Crystal; Space group; System; Method; Remark; Result
the gas-phase dissociative ionization e⁻ + NEtMe → MeN=CH2 + CH3⁺ + 2 e⁻; -; parent molecule: ethylmethylaminyl radical; CCSD(T)//ωB97X-D3(BJ); not checked against measurements; 0 K thermochemical limit for the reaction 10.75 eV
gaseous AlCl2(dmp); -; name: dichloro(3-dimethylaminopropyl)aluminium; ωB97M-V without VV10//ωB97X-D3(BJ); not checked against measurements; mean static electronic polarisability 17.4 Å^3
the gas-phase ion-pair formation e⁻ + GeFCl3 → GeCl3⁺ + F⁻ + e⁻; -; -; PBE0-D3(BJ)//ωB97X-D3(BJ); not checked against measurements; 0 K thermochemical limit for the reaction 10.21 eV
second transition state in the aqueous cleavage of the Si-Si bond of SiH2(OH)-SiH2CH3 (a cluster model of carbon-doped silicon) by HF; -; "3 further explicit waters, etchant at 1 mol/L, associative path; at this point: Si-Si breaks and H transfer"; ωB97M-V/SMD//B3LYP-D4; -; "Wiberg bond order between the central Si and the leaving Si 0.31; IAO charge on the central Si atom 1.32 e; leaving Si atom charge (IAO) 0.12 e"
ZnInGaO4; R3m; Au on In's site, ordered model, charge +2, no free-carrier scattering, averaged over directions; HSE06 (partly with r²SCAN force constants) + T-matrix and Boltzmann transport; "the same calculation in r2SCAN missed its lab check on dopants that give free carriers; the defect's scattering is probably a little low; the change in the bonds probably reaches beyond the atoms calculated; the real, disordered material conducts heat much less well"; "κ_L at room temperature with 1 × 10¹⁷ defects/cm³ 25.4 W/(m K); κ_L at room temperature with 1 × 10¹⁸ defects/cm³ 25.3 W/(m K); 300 K lattice thermal conductivity at a defect density of 1E19 cm-3 24.8 W/(m K); phononic thermal conductivity at room temperature with 1 × 10²⁰ defects per cubic centimeter 21.2 W/(m K); lattice thermal conductivity at room temperature for a defect concentration of 1 × 10²¹ cm⁻³ 12.5 W/(m K)"
hydroxylated (-111) surface of monoclinic HfO2 with 2.3 terminal and 2.3 bridging OH groups per nm²; -; "C atom (in C8H11O2Si; bonded to H and 2 C; one of 5 alike) of the adsorbed product of the step O-H* + SiPh(OMe)3 → O-SiPh(OMe)2* + MeOH, at a coverage of 0.76/nm²"; HSE06 ΔSCF on r²SCAN+rVV10 geometries; "its lab check passed, but had no case like this; the product may have lower forms"; BE(C 1s) relative to E_vac of the surface prior to adsorption (single-line experimental calibration) 289.60 eV
W; Im-3m, No. 229; unsupported Ø 0.43 nm nanowire with [110] axial orientation, made, 4-atom repeat unit; RPBE on rescaled r²SCAN geometries; not checked against measurements; "E − E_bulk per atom at 0 K 2.964 eV atom⁻¹; energy relative to bulk, normalised to the nominal surface area (T = 0 K) 3.11 J m⁻²"
amorphous Al2O3 with 7.2 OH per nm²; -; "surface Al atom (bonded to 5 O, and to Cl of the adsorbate; 2.0 Å below the adsorbate-free surface's top heavy atom) beside intact adsorbed ZrCl4, coverage 0.90 per nm²"; PBEsol ΔSCF on r²SCAN+rVV10 geometries; "its lab check passed, but had no case like this; one small patch, and a learned potential made the glass; the surface is metastable, as it has a lower form; its calibration, in a metal, may not carry over; a bond of the surface opens"; BE(Al 2p3/2) relative to E_vac of the surface prior to adsorption (single-line experimental calibration) 79.46 eV
c-Si; -; substitutional N impurity neighboring a substitutional Pt impurity, charge 0, spin 1/2, about C1 symmetry, nucleus: Si with 4 Si at 2.35 to 2.37 Å, 5.96 Å from the atom with the most spin; DD-PBE0 on HSE06 geometries; this charge is never the stable one; net spin within the atom's Voronoi cell 0.026 electrons
Σ41 (443)[1-10] symmetric tilt grain boundary in CsCl-type RhAl; -; -; RPBE; "not checked against measurements; a lower structure may exist"; grain boundary energy per unit area 1.426 J m⁻²
clean TiN (100) facet; -; trichloro(propyl)silane adsorbed, in-plane cell area 1.16 nm²; transition-state theory on r²SCAN+rVV10; not checked against measurements; "Arrhenius activation energy E_a,des for desorption of the intact molecule, T = 250 °C 1.81 eV; log10 of the pre-exponential factor for molecular desorption in s⁻¹ at 250 °C 18.7; log10 of the rate coefficient for molecular desorption in s⁻¹ at 150 °C -2.8; log10 of the rate coefficient for molecular desorption in s⁻¹ at 250 °C 1.3; log10 of the rate coefficient for molecular desorption in s⁻¹ at 350 °C 4.1; log10 of the rate coefficient for molecular desorption in s⁻¹ at 450 °C 6.1"
oxygen vacancy near the a-SiO2/a-InGaZnO4 interface; -; 1.2 Å into the amorphous InGaZnO4 from interface 2, total charge +1, reaction: H in the O vacancy → the vacancy + H on a nearby anion; hybrid DFT (HSE06); "one path at one site in one model; the products have a lower arrangement; not checked against measurements"; "reverse activation energy 0.93 eV; ΔE_rxn 0.01 eV"
reaction Rh(Me-amd)* → Rh* + Me-amd* on Si-terminated MnP-type RhSi(011) (axes b < a < c); -; Me-amd: N,N'-dimethylacetamidinate; rev-vdW-DF2; -; "Rh-N bond length in the transition state (breaking bond) 3.16 Å; ν_imag of the transition state (magnitude, slab frozen) 71 cm^-1; net Bader charge of the adsorbate at the transition state -1.30 e; ZPE(TS) − ZPE(reactant state) -0.01 eV"
lone Cu ad-atom on Ir(111); -; -; r²SCAN+rVV10; -; "d(ad–Ir), shortest, most stable site 2.49 Å; adatom z coordinate at its ground-state site, with the clean surface's topmost atom at z = 0 1.93 Å; atoms-in-molecules (AIM) charge at the lowest-energy site 0.30 e; size of the adatom's Hirshfeld spin moment at its lowest-energy binding site 0.00 μB; energy of the hcp hollow relative to the fcc hollow 0.031 eV"
CoSi2(111) (bare, Si-Co-Si termination); -; Cl atom (bonded to Si and Co of the surface) of adsorbed atomic Cl, at a coverage of 0.91/nm²; RPBE ΔSCF on r²SCAN+rVV10 geometries; not checked against measurements; Cl 2p3/2 core-electron binding energy shift (ΔCEBE) relative to Cl bound to H in an isolated HCl molecule once the adsorbate-free substrate's work function is added -3.52 eV
SiC; P63mc; recoiling C atom, 4H polytype, on one of the polytype's inequivalent sites, bonded to 4 Si, 192-atom cell at 0 K, kicked along [0.59 -1 0.41 -0.04], 34° from pointing at a bonded neighbour, on a line that passes 0.4 Å from the C atom 3.0 Å ahead, one trajectory after a recoil of 29.7 eV; r²SCAN molecular dynamics; -; "E_kin of the PKA at 23.71 fs 4.21 eV; E_kin of the PKA at 36.92 fs 1.88 eV; E_kin of the PKA at 53.53 fs 0.86 eV; E_kin of the PKA at 81.2 fs 0.84 eV; E_kin of the PKA at 122.01 fs 0.07 eV; E_kin of the PKA at 180.84 fs 0.38 eV"
amorphous SiO2 with 4.1 OH groups/nm²; -; "O atom (in a molecule with no bond to the surface; bonded to C; one of 2 alike) of intact adsorbed RuCpEt(CO)2, at a coverage of 0.69/nm²"; r²SCAN ΔSCF on r²SCAN+rVV10 geometries; "not checked against measurements; one small patch, and a learned potential made the glass; the surface is metastable, as it has a lower form"; "core-level O 1s binding-energy shift (relative to O bonded to C in gaseous RuCpEt(CO)2) -0.55 eV; initial-state part of the O 1s shift (relative to O bonded to C in gaseous RuCpEt(CO)2) 0.27 eV; final-state (screening) part of the O 1s shift (relative to O bonded to C in gaseous RuCpEt(CO)2) -0.82 eV"
amorphous oxide with a metal composition of In:Ga:Zn = 1:2:1; -; "Ga atom (neighbours O at 1.82, 1.85, 1.86 and 1.86 Å; nearest metal Zn at 2.81 Å; 2.31 Å from the defect) at interstitial H (charge 0; as H on metal; nearest metals Zn at 1.7 Å, Ga at 2.3 Å, Ga at 2.6 Å, Ga at 2.9 Å and Ga at 3.0 Å)"; HSE06 on r²SCAN geometries; "a learned potential made the glass; this form is never the stable one in HSE06"; "l = 0 component of the spin population in the atom's PAW augmentation sphere -0.004 electrons; p contribution to the atom's net spin in its projector augmented-wave (PAW) sphere -0.006 electrons; atomic d spin population ρ_d within the PAW radius 0.002 electrons"
gas-phase oxidative addition of CH3CH2I to RhCl(PF3) to form Rh(C2H5)ClI(PF3); -; -; CCSD(T)//ωB97X-D3(BJ); "the same calculation in ωB97M-V missed its lab check on activation energies; backside and radical paths weren't searched; its basis overbinds saddles with such heavy atoms, so the barrier is probably too low"; ΔH‡ (298 K, singlet path, vs. separated reactants) -78.1 kJ/mol
anosovite-type Ta3N5; -; P incorporated on the Ta sublattice, 8f site, 6-fold N coordination, ⟨d⟩ = 2.09 Å; DD-RSH-CAM; -; "(+4/+3) level relative to the valence band maximum 1.03 eV; (+4/+3) level's depth below the conduction band minimum 1.27 eV"
polar o-phase (Pca21) HfO2 (111) layer between two grounded Si-terminated NiSi2 (111) contacts; -; 6 cation layers, fluorite (C1) NiSi2 pseudomorphic to the film, single ferroelectric domain, abrupt junctions, P relative to centrosymmetric cubic fluorite; PBEsol on r²SCAN+rVV10 geometries; "the same calculation in HSE06 missed its lab check; the electrode is strained by up to 6.5%"; "n-type Schottky barrier with polarisation pointing away from the interface 1.04 eV; electron Schottky barrier height with polarization pointing toward the interface 1.46 eV; Schottky barrier for holes Φ_Bp (P away from the contact) 3.36 eV; hole injection barrier at the electrode to which the polarization points 2.94 eV"
reaction Mo(CH3NCH2)(N(CH3)2)3* → Mo(N(CH3)2)3* + CH3NCH2* on Si-terminated Mo3Si(110); -; -; harmonic transition-state theory on r²SCAN+rVV10//rev-vdW-DF2; the same calculation in rev-vdW-DF2 missed its lab check on barriers; "log10 of the forward rate coefficient in s⁻¹ at 200 °C 9.4; log10 of the forward rate coefficient in s⁻¹ at 300 °C 10.1; log10 of the forward rate coefficient in s⁻¹ at 400 °C 10.5; log10 of the reverse rate constant in s⁻¹ at 300 °C, per site at unit coverages 3.2"
Ru(0001), with a quarter layer of O in hcp hollows (2×2); -; Ti atom (bonded to 4 Cl, and to O and Ru of the surface) of intact adsorbed TiCl4, coverage 0.99 per nm²; r²SCAN ΔSCF on r²SCAN+rVV10 geometries; "its lab check passed, but had no case like this; partly dissociated, with a bond stretched by over 18%; its calibration, in a metal, may not carry over; at best metastable, as a reacted form is lower; a bond of the surface opens; less sure for a transition metal in a compound"; E_B(Ti 2p3/2) (E_F = 0, calibrated to one experimental line) 455.48 eV
C96H54 model of a-C:H at 36 at% H; -; one Ne atom, one simulation cell's bottleneck, ring of 21 C atoms, centered 1.44 Å from the closest atom of the pristine glass, closest contact Ne···H = 1.91 Å; r²SCAN+rVV10; "not checked against measurements; the glass is a bond-switching model"; "permeation barrier (highest point on the lowest-barrier path through the glass, relative to the free gas) 0.68 eV; activation energy for diffusion, from the most stable site to the top of the easiest path through the glass 0.83 eV; zero-point energy (ZPE) correction to the energy barrier for permeation 0.03 eV"